{"compound": "TiN (100), bare", "system": "reaction [C2H5S]* + Ru(EtCp)2 → EtCp* + [C2H5S]Ru(EtCp) (Ru(EtCp)2 = bis(ethylcyclopentadienyl)ruthenium) at a full inhibitor layer of diethyl sulfide (bound by Et2S → C2H5S* + C2H5*; 2.2 per nm²), 1.78 nm² cell", "method": "r²SCAN+rVV10", "remark": "not checked against measurements", "reaction energy to the adsorbed products, relative to the separated reactants [eV]": 0.75}